First-principles data

ZrTaNb4N6 [P-6m2] by PET-MAD-S 1.6 (machine-learned potential) -> lowest zone-centre optic mode frequency (negative when imaginary) 74.84 cm-1